formula	system	functional	remark	result
gaseous HI	name: hydrogen iodide	B2GP-PLYP-D3(BJ)//ωB97X-D3(BJ)	not checked against measurements; spin-contaminated	VDE of the anionic complex of weakly interacting fragments 2.29 eV
cluster of 3 Pd atoms on the bare (0001) surface of α-Al2O3	no reaction with the surface	PBEsol	the same calculation in r2SCAN+rVV10 missed its lab check; the heaped form may be barely stable, or a saddle; the flat form isn't level	energy of the heaped or upright form less the flat-lying form 0.33 eV
(101)-oriented α-cristobalite SiO2 with a single-silanol surface concentration of 4.9 × 10¹⁴ cm⁻²	O atom (in C12H29HfO4; bonded to H, C and Hf; donating an H bond to O) of reacted Hf(OiPr)4 (turned into C12H29HfO4 (with H from the slab, on O)), θ = 0.61 nm⁻²	r²SCAN ΔSCF on r²SCAN+rVV10 geometries	its lab check passed, but had no case like this; other products may be lower	O 1s core-level binding energy (CLBE, from the surface's pre-adsorption vacuum level, aligned to one measured peak) 538.43 eV; oxygen 1s core-electron binding energy shift (ΔCEBE) from the same level in the substrate 0.46 eV; initial-state O 1s chemical shift referenced to the substrate signal 0.52 eV; ΔBE_final(O 1s) vs. substrate peak -0.06 eV
a-InGaZnO4 with OH coverage of 6.9 nm⁻²	N atom (bonded to 2 C and Si; accepting an H bond from O) of intact adsorbed SiMe2(NMe2)2, θ = 0.86 nm⁻²	PBEsol ΔSCF on r²SCAN+rVV10 geometries	its lab check passed, but had no case like this; one small patch, and a learned potential made the glass; the surface is metastable, as it has a lower form; a bond of the surface opens	N 1s core-level binding energy (CLBE, from the surface's pre-adsorption vacuum level, aligned to one measured peak) 403.87 eV
vacuum-separated HfO2 (001) slab containing 6 cation planes and constructed from the non-centrosymmetric orthorhombic structure (space group Pca2_1)	bulk polarization along c, 1×2 supercell (52 Å²) containing 1 Be in place of Hf in the central layers and 1 O vacancy, with 2 OH⁻ bound to the positive termination and as many H⁺ to the negative	PBEsol on r²SCAN+rVV10 geometries	not checked against measurements; the doped film is only metastable; sensitive to the arrangement of H; its sign can depend on which middle layer the dopants took	change in vacuum-level offset upon doping (positive-polarization face minus negative-polarization face) 0.47 eV
La-doped antipolar orthorhombic Pbca Hf0.5Zr0.5O2 with 6.25% La on the cation sites and 1.56% charge-compensating O vacancies on the O sites	on a (111) polar-phase template at 0% epitaxial strain, in its own energetically favored orientation, one Hf15Zr15La2O63 quasirandom configuration	r²SCAN+rVV10	-	CN_eff(O) 3.4; average bond length of O 2.144 Å
Heusler AlHfCu2	structure optimized with r2SCAN	PBEsol	-	ρ₀λ figure of merit in the constant-mean-free-path approximation 11.7 ×10⁻¹⁶ Ω m²
a free-standing (001) film of 6 cation layers cut from monoclinic (P21/c) ZrO2	with 2 NH3 taken up on each face per 27 Å² cell	r²SCAN+rVV10	not checked against measurements; sensitive to the arrangement of H; the k-mesh can miss a band edge	electron affinity from the bulk CBM, averaged over both surfaces 0.52 eV